When the reaction Ti(CH3)2Cp2* → Ti(cyclo[CCHCHCHCH])(CH3)2(Cp)* + H* on Si-terminated C54-TiSi2(111) precovered with 5.5 I per nm² (in-plane cell area 1.82 nm²) is calculated with harmonic transition-state theory on rev-vdW-DF2 (remark: this method missed its lab check on clean surfaces' barriers; the surface itself rearranges; the layer rearranges into a higher form than its reference, and a lower one may exist; may be too fast, as any rise to the separated fragments isn't counted), the log10(kf/s⁻¹) at 200 °C is -0.8, the log10(kf/s⁻¹) at 300 °C is 1.5, the log10(kf/s⁻¹) at 400 °C is 3.1 and the common logarithm of the reaction probability per surface collision from the gas phase at 300 °C, layer blocking not included is -11.3.
When the reaction PH* → H* + P* on Co/Si-terminated CoSi2(110) is calculated with harmonic transition-state theory on optB88-vdW//rev-vdW-DF2 (remark: the same calculation in rev-vdW-DF2 missed its lab check on barriers), the log10(kf/s⁻¹) at 200 °C is 11.3, the log10(kf/s⁻¹) at 300 °C is 11.7, the log10(kf/s⁻¹) at 400 °C is 12.0 and the log10 of the reverse rate coefficient in s⁻¹ per surface site at 300 °C, for unit coverages of the reacting species is 8.6.
We ran harmonic transition-state theory on r²SCAN+rVV10//rev-vdW-DF2 on the reaction AlHF* → AlF* + H* on Al/Ru-terminated RuAl(110) (remark: the same calculation in rev-vdW-DF2 missed its lab check on barriers; the slab's lower magnetic state isn't used) and found that its log10(kf/s⁻¹) at 200 °C is 12.2, its log10(kf/s⁻¹) at 300 °C is 12.4 and its log10(kf/s⁻¹) at 400 °C is 12.5.
When Ir(acac)3* → Ir(acac)2* + acac* on B-precovered Ir(211) (2.2 B/nm²) (1.82 nm² cell, acac: acetylacetonate) is calculated with harmonic transition-state theory on optB88-vdW//rev-vdW-DF2 (remark: the same calculation in rev-vdW-DF2 missed its lab check on clean surfaces' barriers; DFT didn't follow the whole path; may be too fast, as any rise to the separated fragments isn't counted), the log10(kf/s⁻¹) at 200 °C is 5.1, the log10(kf/s⁻¹) at 300 °C is 6.3, the log10(kf/s⁻¹) at 400 °C is 7.1 and the reactive sticking coefficient at 300 °C (log10) is 0.0.
When the reaction Zr(CH3CH(CH2)CH3)I3* → Zr(CH3C(CH2)CH3)I3* + H* on Al-terminated D023-ZrAl3(110) is calculated with harmonic transition-state theory on rev-vdW-DF2 (remark: this method missed its lab check on barriers; the barrier may be too low, as DFT didn't follow the whole path), the log10(kf/s⁻¹) at 200 °C is 8.4, the log10(kf/s⁻¹) at 300 °C is 9.2, the log10(kf/s⁻¹) at 400 °C is 9.8 and the log10 of the reverse rate coefficient in s⁻¹ per surface site at 300 °C, for unit coverages of the reacting species is 8.6.
When RuOF4* → RuOF3* + F* on Ru(0001) precovered with 7.9 CO/nm² (in-plane cell area 1.02 nm²) is calculated with harmonic transition-state theory on rev-vdW-DF2 (remark: this method missed its lab check on clean surfaces' barriers; may be too fast, as any rise to the separated fragments isn't counted), the log10(kf/s⁻¹) at 200 °C is 10.4, the log10(kf/s⁻¹) at 300 °C is 10.9, the log10(kf/s⁻¹) at 400 °C is 11.3 and the common logarithm of the reaction probability per surface collision from the gas phase at 300 °C, layer blocking not included is 0.0.
When H atom transfer from adsorbed CH3O to the Al-terminated Ni2Al3(10-11) surface, leaving HCHO* is calculated with harmonic transition-state theory on rev-vdW-DF2 (remark: this method missed its lab check on barriers; the saddle is mainly another motion than the bond's breaking), the log10(kf/s⁻¹) at 200 °C is -2.7, the log10(kf/s⁻¹) at 300 °C is 0.0, the log10(kf/s⁻¹) at 400 °C is 2.0 and the log10 of the reverse rate coefficient in s⁻¹ per surface site at 300 °C, for unit coverages of the reacting species is 0.5.
When the reaction Rh(acac)(cod)* + O* → Rh(cyclo[CCH2CH2CHCHCH2CH2CH])(acac)* + OH* on Rh(211) precovered with 7.9 O per nm² (1.78 nm² cell, acac: acetylacetonate, cod: 1,5-cyclooctadiene) is calculated with harmonic transition-state theory on optB88-vdW//rev-vdW-DF2 (remark: the same calculation in rev-vdW-DF2 missed its lab check on clean surfaces' barriers; the surface itself rearranges; the layer rearranges into a higher form than its reference, and a lower one may exist; the barrier may be too high, as the path starts above the reactants' lowest state; may be too fast, as any rise to the separated fragments isn't counted), the 200 °C forward rate constant per site at unit coverages, log10(k/s⁻¹) is -10.2, the 300 °C forward rate constant per site at unit coverages, log10(k/s⁻¹) is -6.1 and the 400 °C forward rate constant per site at unit coverages, log10(k/s⁻¹) is -3.3.